Simulation summary

crystal, symmetry, functional, result
triclinic PdPt₂Te₂, "P-1, No. 2", r²SCAN, free-carrier plasma frequency 3.81 eV; root mean square (RMS) electron velocity on the Fermi surface 5.43 ×10⁵ m/s; product of electrical resistivity ρ and carrier mean free path λ 19.5 ×10⁻¹⁶ Ω m²; lowest plasma frequency ωp 3.63 eV; plasma frequency along the direction where it is highest 3.97 eV; product of bulk resistivity and mean free path (ρ0λ) along the optimal axis 18.2 ×10⁻¹⁶ Ω m²
Ba7In3N2, Cmmm, r²SCAN, DOS(EF) 0.42 per eV per atom
Ca2Rh3PdAs4, P-4m2, r²SCAN, free-carrier plasma frequency 4.07 eV; root mean square (RMS) electron velocity on the Fermi surface 4.38 ×10⁵ m/s; product of electrical resistivity ρ and carrier mean free path λ 14.2 ×10⁻¹⁶ Ω m²; lowest plasma frequency ωp 2.86 eV; plasma frequency along the direction where it is highest 4.56 eV; product of bulk resistivity and mean free path (ρ0λ) along the optimal axis 11.2 ×10⁻¹⁶ Ω m²
monoclinic Sr₃Ga₄Al₇, "C2/m, No. 12", r²SCAN, ε′(633 nm) -1.9; imaginary relative permittivity (2nk) at 633 nm 30
triclinic Ag₁₀Si₄O₁₃, "P-1, No. 2", r²SCAN, shear modulus 15.8 GPa; Young modulus 44.1 GPa; lateral contraction ratio ν 0.40; crystal density 6.32 g/cm3; bulk modulus of elasticity 69.6 GPa; A^U 2.1
TaRu2, Cmmm, r²SCAN, CIE 1976 lightness 80; color coordinate a* -1; CIE 1976 b* coordinate -2; chroma (C*ab) 2
rhombohedral KTlAg₂Cl₆, "R3, No. 146", r²SCAN+rVV10, ⟨V_Bader⟩(K) 20.7 Å3; ⟨V_Bader⟩(Tl) 18.1 Å3; ⟨V_Bader⟩(Ag) 19.7 Å3; ⟨V_Bader⟩(Cl) 30.0 Å3
rhombohedral scandium aluminate, "R-3, No. 148", r²SCAN, ⟨V_Bader⟩(Sc) 8.3 Å3; ⟨V_Bader⟩(Al) 3.3 Å3; ⟨V_Bader⟩(O) 12.8 Å3